Simulation summary

m-hafnium(IV) oxide, nitrogen incorporated on the oxygen sublattice complexed with niobium incorporated on the hafnium sublattice, charge +1, spin 1/2, on the O site with 3 Hf at a mean 2.08 Å, about C1 symmetry, nucleus: Hf with 6 O at 2.02 to 2.25 Å and 1 N at 2.23 Å, 2.23 Å from the atom with the most spin by HSE06 hybrid DFT (remark: hardly checked against measurements for such a metal; this charge is never the stable one; the isotropic part lacks core polarization) => ¹⁷⁷Hf Fermi contact hyperfine interaction -15.4 MHz, axial part (A∥ − A_iso)/2 of the ¹⁷⁷Hf hyperfine tensor -0.57 MHz